First-principles data

[B3LYP-D4/C-PCM with 12 explicit outer waters] aqueous [RuO(C2O4)(H2O)3], octahedral, triplet, ligand bound by 2 carboxyl O; ligand, in any protonation state: oxalate: Ru–O(ligand carboxyl) bond distance (mean) = 2.033 angstrom, d_avg(Ru=O) = 1.763 angstrom, mean Ru–O(water) bond distance = 2.109 angstrom, number of solute–H···OH₂ hydrogen bonds to the outer waters = 6, no. of H-bonds accepted from outer H₂O = 5